## ruthenium monosilicide (Pmmn)
r²SCAN results
cell volume per atom: 13 Å3/atom